{"formula": "the gas-phase dissociation GaMe(NHMe)⁺ → Ga(NHMe)⁺ + CH3", "xc": "ωB97M-V//ωB97X-D3(BJ)", "remark": "not checked against measurements", "dissociation energy at 0 K [eV]": 2.76}
{"formula": "gaseous Nb(OH)", "case": "name: hydroxoniobium", "xc": "binary-encounter-Bethe (BEB) theory on Hartree-Fock orbitals with an ωB97M-V threshold", "remark": "not checked against measurements; Hartree-Fock's electronic state may differ from DFT's", "total electron-impact ionization cross section at 8 eV [Å²]": 0.379, "total electron-impact ionization cross section at 10 eV [Å²]": 1.19, "total electron-impact ionization cross section at 12 eV [Å²]": 2.05, "total electron-impact ionization cross section at 15 eV [Å²]": 3.21, "total electron-impact ionization cross section at 20 eV [Å²]": 4.80, "total electron-impact ionization cross section at 30 eV [Å²]": 6.58}
{"formula": "bare amorphous InGaZnO₄ substrate", "case": "F atom (in a molecule with no bond to the surface; bonded to Cl; 2.0 Å above the adsorbate-free surface's top heavy atom) of intact adsorbed ClF3, adsorption density 0.86 nm⁻²", "xc": "PBEsol ΔSCF on r2SCAN+rVV10 geometries", "remark": "its lab check passed, but had no case like this; one small patch, and a learned potential made the glass; partly dissociated, with a bond stretched by over 18%; at best metastable, as a reacted form is lower; less sure, as electrons probably drifted into a level that the hole pulls down; a charge-transfer final state, so the main line may lie higher", "core-level F 1s binding energy (from the vacuum level of the adsorbate-free surface, calibrated to one measured line) [eV]": 690.64}
{"formula": "ZrCp(NMe2)3 adsorbed on bare Ge(100), with buckled dimers (p(2×2))", "case": "undissociated, 0.78 molecules/nm²", "xc": "r2SCAN+rVV10", "net Bader charge on the adsorbate [e]": 0.18, "vacuum level shift on adsorption [eV]": -1.95}
{"formula": "gaseous IrCp(CO)2", "case": "partial pressure 10 Pa in 100 Pa of N₂", "xc": "unimolecular rate theory on r2SCAN-D4//PBE0-D3(BJ)", "remark": "the same calculation in ωB97M-V missed its lab check on main-group rates; the fastest channel needs a change of spin, so may be far slower; a ground state's spin is unsure", "log10 of an upper bound on the total one-step unimolecular decomposition rate in s⁻¹ (100 °C)": -23.2, "log10 of an upper bound on the total one-step unimolecular decomposition rate in s⁻¹ (200 °C)": -14.4, "log10 of an upper bound on the total one-step unimolecular decomposition rate in s⁻¹ (300 °C)": -8.6, "log10 of an upper bound on the total one-step unimolecular decomposition rate in s⁻¹ (400 °C)": -4.6, "temperature at which an upper bound on the total one-step unimolecular decomposition rate reaches 0.01 s⁻¹ [°C]": 485}
{"formula": "Si₀.₅Ge₀.₅(100)(2×1) with one H at each end of every dimer, after taking up 2.4 × 10¹⁴ HF/cm²", "case": "recoil ejection of SiF3 from the surface, whole SiF₃ group kicked along the outward surface normal, 1 Si–Ge bond to the surface, group's Si atom 1.01 Å below the topmost atom, 1.22 nm² cell, 0 K", "xc": "PBEsol on r2SCAN geometries", "remark": "not checked against measurements", "frozen-atom removal energy (to take neutral SiF3 far away with every atom frozen) [eV]": 3.00}
{"formula": "diamond cubic Si", "sg": "Fd-3m", "case": "Sn on Si's site next to a vacancy of Si, charge -1, spin 1/2, about C2h symmetry, nucleus: Si with 4 Si at 2.35 to 2.36 Å, 3.9 Å from the atom with the most spin, mean of 4 alike", "xc": "hybrid DFT (HSE06)", "remark": "sensitive to the k-mesh", "net spin on the atom (in its Voronoi cell) [electrons]": 0.016, "net s spin on the atom (in its PAW sphere) [electrons]": 0.001, "net p spin on the atom (in its PAW sphere) [electrons]": 0.007, "net d spin on the atom (in its PAW sphere) [electrons]": 0.001}
{"formula": "sinoite (disilicon dinitride oxide)", "case": "P substitutional on N", "xc": "G₀W₀@r2SCAN + r2SCAN relaxation energies", "remark": "the host's gap may be too narrow; the carriers probably lie mostly on the host's atoms; not converged with the cell's size; not checked against measurements", "transition level above valence band (+1/0) [eV]": 1.12, "transition level above valence band (0/-2) [eV]": 6.50}
{"formula": "amorphous indium gallium oxide with an atomic In:Ga ratio of 2:1", "case": "Ga atom (neighbours O at 1.95, 1.96, 1.97, 2.01 and 2.05 Å; H at 1.81 Å; nearest metal In at 3.12 Å; 1.81 Å from the defect) at interstitial H (charge -1; as H on metal; nearest metals Ga at 1.8 Å, In at 1.8 Å, In at 2.9 Å, Ga at 3.0 Å and Ga at 3.3 Å)", "xc": "DFT (r2SCAN)", "remark": "such values missed their lab check; a learned potential made the glass; usually not the lowest form at this charge", "quadrupole coupling C_Q of ⁷¹Ga [MHz]": 12.1, "field-gradient asymmetry η": 0.86}
{"formula": "β-Si3N4(0001) with 6.0 OH and 6.0 NH per nm², carrying the product of O-H* + Ru(EtCp)2 → O-Ru(EtCp)* + EtCpH", "case": "reaction Ru(EtCp)* + H2 → RuH(EtCp)* + H* (with that H on an atom that held the fragment), 1.50 nm² cell, gas at 10 Pa", "xc": "transition-state theory on ωB97M-V//r2SCAN+rVV10", "remark": "not checked against measurements; the slab has a lower form", "log10 of the reverse rate constant in s⁻¹ (250 °C)": 7.8}
{"formula": "OH-terminated amorphous SiO₂ (4.1 OH nm⁻²)", "case": "band of the torsion of OH bonded to Si (mixed with the rock of CH3 bonded to N; the higher in wavenumber of 2 such; one mode per cell) at the reacting site after the step O-H* + SiMe3(NMe2) → O-SiMe2(NMe2)* + CH4, cell area 1.5 nm²", "xc": "r2SCAN+rVV10", "remark": "such values missed their lab check in r2SCAN+rVV10; one small patch, and a learned potential made the glass; noisy force constants; the product may have lower forms", "harmonic wavenumber [cm-1]": 1083, "harmonic wavenumber with D in place of H [cm-1]": 770}
{"formula": "single In atom on freestanding 1H-WSe₂ monolayer with two adjacent Se column vacancies (four Se atoms missing)", "case": "where the atom settles on the sheet", "xc": "r2SCAN+rVV10", "Bader charge of In [e]": 0.48, "Hirshfeld moment of In [μB]": 0.01, "net spin moment [μB]": 1, "shortest In-W distance [Å]": 3.25}
{"formula": "the second transition state in the aqueous cleavage of the Si-N bond of SiF3-N(SiH3)2 (a cluster model of silicon nitride) by acid hydrolysis with H3O⁺", "case": "3 further explicit waters, etchant at 1 mol/L, associative path; at this point: 2 H transfers", "xc": "ωB97M-V/SMD//B3LYP-D4", "Si-N Wiberg bond order (bond to the leaving group)": 0.78, "intrinsic atomic orbital charge on the central Si [e]": 1.97, "intrinsic atomic orbital charge on the leaving N [e]": -1.33}
{"formula": "aqueous cleavage of the Sn-O bond of Sn(OH)3-OIn(OH)2(H2O) (a cluster model of an oxide of In, Ga, Zn or Sn, such as IGZO or ITO) by OH⁻", "case": "explicit solvation by 3 extra waters, 1 molar etchant, hydrolytic mechanism", "xc": "ωB97M-V/C-PCM//B3LYP-D4", "remark": "this method missed its lab check; the metal has fewer neighbors than in many solids, so may react far more easily than its film; the metal may hold too few waters; ωB97M-V's barriers on metals are below measured ones; forms with a further bridge, which can be much lower, were left out", "Gibbs energy barrier at 25 °C (largest rise from the reactants or any minimum reached first) [kJ/mol]": 48.3, "log10 of the Eyring rate per bond in s⁻¹ (25 °C, 1 mol/L of etchant)": 4.3}
{"formula": "Ge dangling bond (backed by three Ge) with added F near the interface of nitrided GeO2 on Ge(001)", "case": "z = 0.9 Å into Ge, with z = 0 at interface 1", "xc": "DFT (r2SCAN)", "remark": "one site in one model; the site was built around H, so may be tight; a lower structure may be missing; not checked against measurements", "passivation reaction energy (negative if exothermic) exchanging atoms with F2 molecules (Fermi level at mid-gap of Ge) [eV]": -3.25, "passivation reaction energy (negative if exothermic) from HF, releasing 1/2 H2 (Fermi level at mid-gap of Ge) [eV]": -0.43}
{"formula": "amorphous In-Zn oxide (In:Zn = 5:1)", "case": "O atom (of a hydroxyl; neighbours In at 2.17 Å (which has 6 O), In at 2.17 Å (5 O), In at 2.18 Å (5 O); H at 1.048 Å; 1.05 Å from the defect) at interstitial H (charge -1; as a hydroxyl; nearest metals In at 2.7 Å, In at 2.8 Å, In at 2.8 Å, In at 2.8 Å and In at 2.9 Å)", "xc": "HSE06 on r2SCAN geometries", "remark": "such values missed their lab check; a learned potential made the glass; metals trap two of the electrons, and in HSE06 such forms are almost never as stable as charge +1; includes a lasting rearrangement of the glass", "quadrupole coupling C_Q of ¹⁷O [MHz]": -1.98, "field-gradient asymmetry η": 0.43}